| Crystal | System | Theory | Remark | Energy (enthalpy) relative to AcBbA BcCaB stacking [meV per unit cell] |
|---|---|---|---|---|
| bilayer of α-In2Se3-type In2S3 (fourfold side down) on α-In2Se3-type In2S3 (fourfold side up) in AcBbA AbBcA stacking | under a vertical pressure of 4 GPa, sites lettered from the bottom, anions in capitals | HSE06-D3(BJ) on r2SCAN+rVV10 geometries | not checked against measurements; a layer's own planes slip at some shifts, so it may keep its form only by symmetry; sensitive to the layer spacing, which this method didn't relax | 364.31 |